Simulation summary

## lanthanum platinum arsenide (La₂PtAs₂) [P6₃/mmc]
HSE06 results
remark: doubtful: it includes the strain energy of another functional's geometry
E_form: -1.7 eV atom⁻¹

## intermetallic Ni₃Cu₂ [R3̄m]
r²SCAN results
atomic volume: 11 Å^3/atom

## In₅AlGa₂PAs₇ [Pm], biaxial ε_∥ = -4.5%, (100) plane
HSE06 results
first-shell Ga bond distance (max.): 2.476 angstrom
lattice strain Δd/d_0 of the (100) planes: 3.224 %

## yttrium zinc platinum oxide (Y₂ZnPtO₆) [C2/m]
LDA results
remark: doubtful: it includes the strain energy of another functional's geometry
E_form: -2.5 eV atom⁻¹

## intermetallic Ni₂CuIn₂ [P3̄m1], biaxial ε_∥ = -1.5%, (0001) plane
r²SCAN results
lattice strain Δd/d_0 of the (0001) planes: 1.272 %

## B11 TiAu [P4/nmm]
r²SCAN-L results
DOS within ~0.2 eV of E_F: 0.522 states/eV per atom
avg. Fermi velocity v_F: 3.991 10⁵ m/s

## Sc₂In₂N₃F₃ [C2]
LDA results
remark: doubtful: it includes the strain energy of another functional's geometry
E_form: -2.0 eV atom⁻¹

## intermetallic Ca₅Au₄Ga [P4/mmm], in the unit cell of Ca₅Au₄Mg
rSCAN results
remark: doubtful
DOS within ~0.2 eV of E_F: 0.677 states/eV per atom

## PtSn4S10 [P-3m1]
rev-vdW-DF2 results
atomic volume: 22 Å^3/atom

## Sc4HfTaCo6 [I4/mmm]
PBEsol results
DOS within ~0.4 eV of E_F: 0.741 states/eV per atom
electron spin polarization in an energy window around E_F: 8.35 %
VRH shear modulus G: 61.99 GPa
E_VRH: 161.9 GPa
elastic stiffness c11: 231.8 GPa
elastic stiffness c12: 106.4 GPa

## C₆H₁₄N₂ [P2₁/c], biaxial ε_∥ = +1.5%, (001) plane
rVV10 results
directionally averaged hole effective mass (harmonic mean): 2.119 m_0
strain energy: 0.175 meV per atom
mean in-plane stress (negative in compression): 0.242 GPa

## strontium nickel oxide (Sr₃Ni₂O₅) [Cmmm]
PET-OMat-S (machine-learned potential) results
atomic volume: 14 Å^3/atom